First-principles data

DFT (r2SCAN) gives PdAu2 in I4/mmm a bare conduction-electron plasma energy E_p of 7.00 eV, an energy of the lowest plasmon mode of 23.56 eV, a localized surface plasmon resonance quality factor −ε_1/ε_2 at 633 nm of 0.52, an opaque-surface solar absorptance α_sol of 33 %, a light transmittance τ_v of a 10 nm layer of 29 % and a spectral width of the hyperbolic regime of 0.00 eV.
DFT (r2SCAN) predicts that Y3Mg2In4 in C2/m has a bare conduction-electron plasma energy E_p of 3.58 eV, a minimum unscreened ħω_p over polarizations of 3.24 eV, an energy of the lowest plasmon mode of 12.36 eV, an opaque-surface solar absorptance α_sol of 45 %, a light transmittance τ_v of a 10 nm layer of 25 % and a spectral width of the hyperbolic regime of 0.00 eV.
DFT (r2SCAN) gives La₃Mg in Pm3̄m a bare conduction-electron plasma energy E_p of 4.08 eV, a minimum unscreened ħω_p over polarizations of 4.00 eV, an energy of the lowest plasmon mode of 9.59 eV, a localized surface plasmon resonance quality factor −ε_1/ε_2 at 633 nm of 0.83, an opaque-surface solar absorptance α_sol of 30 % and a light transmittance τ_v of a 10 nm layer of 24 %.
r2SCAN+rVV10 gives SrSnP in P4/nmm a bare conduction-electron plasma energy E_p of 4.15 eV, a minimum unscreened ħω_p over polarizations of 1.83 eV, an energy of the lowest plasmon mode of 12.67 eV, an opaque-surface solar absorptance α_sol of 55 %, a light transmittance τ_v of a 10 nm layer of 42 % and a spectral width of the hyperbolic regime of 0.57 eV.
DFT (r2SCAN) predicts that Sr₂Zn₄SnGe₃ in P4̄m2 has a bare conduction-electron plasma energy E_p of 4.76 eV, a minimum unscreened ħω_p over polarizations of 1.25 eV, an energy of the lowest plasmon mode of 13.27 eV, an opaque-surface solar absorptance α_sol of 43 %, a light transmittance τ_v of a 10 nm layer of 20 % and a spectral width of the hyperbolic regime of 1.03 eV.
DFT (r2SCAN) predicts that SrIr₂Si₂ in Fddd has a bare conduction-electron plasma energy E_p of 2.27 eV, a minimum unscreened ħω_p over polarizations of 1.60 eV, an energy of the lowest plasmon mode of 16.85 eV, an opaque-surface solar absorptance α_sol of 56 %, a light transmittance τ_v of a 10 nm layer of 47 % and a spectral width of the hyperbolic regime of 0.00 eV.
DFT (r2SCAN) predicts that YbHg in Pm3̄m has a bare conduction-electron plasma energy E_p of 4.68 eV, an energy of the lowest plasmon mode of 9.59 eV, a localized surface plasmon resonance quality factor −ε_1/ε_2 at 633 nm of 0.61, an opaque-surface solar absorptance α_sol of 31 %, a light transmittance τ_v of a 10 nm layer of 34 % and an average interband ε₂ between 800 and 2500 nm of 49.
DFT (r2SCAN) gives Ta₄BC in P2/m a bare conduction-electron plasma energy E_p of 4.13 eV, a minimum unscreened ħω_p over polarizations of 3.89 eV, an energy of the lowest plasmon mode of 21.92 eV, an opaque-surface solar absorptance α_sol of 47 %, a light transmittance τ_v of a 10 nm layer of 22 % and a spectral width of the hyperbolic regime of 0.00 eV.
DFT (r2SCAN) predicts that Zr₆CoAs₂ in P6̄2m has a bare conduction-electron plasma energy E_p of 3.25 eV, a minimum unscreened ħω_p over polarizations of 2.13 eV, an energy of the lowest plasmon mode of 18.32 eV, an opaque-surface solar absorptance α_sol of 43 %, a light transmittance τ_v of a 10 nm layer of 23 % and a spectral width of the hyperbolic regime of 0.00 eV.
DFT (r2SCAN) predicts that Zr₉Mo₄Ir in P6₃/mmc has a bare conduction-electron plasma energy E_p of 2.12 eV, an energy of the lowest plasmon mode of 18.37 eV, a localized surface plasmon resonance quality factor −ε_1/ε_2 at 633 nm of 0.19, an opaque-surface solar absorptance α_sol of 36 %, a light transmittance τ_v of a 10 nm layer of 18 % and a spectral width of the hyperbolic regime of 0.00 eV.
r2SCAN+rVV10 predicts that SnNbTe₂ in P6̄m2 has a bare conduction-electron plasma energy E_p of 3.37 eV, a minimum unscreened ħω_p over polarizations of 1.50 eV, an energy of the lowest plasmon mode of 17.39 eV, an opaque-surface solar absorptance α_sol of 52 %, a light transmittance τ_v of a 10 nm layer of 32 % and a spectral width of the hyperbolic regime of 0.00 eV.
DFT (r2SCAN) predicts that Mg₃Pd₄Bi in R3̄m has a bare conduction-electron plasma energy E_p of 5.00 eV, a minimum unscreened ħω_p over polarizations of 4.43 eV, an energy of the lowest plasmon mode of 11.37 eV, a localized surface plasmon resonance quality factor −ε_1/ε_2 at 633 nm of 0.73, an opaque-surface solar absorptance α_sol of 35 % and a light transmittance τ_v of a 10 nm layer of 37 %.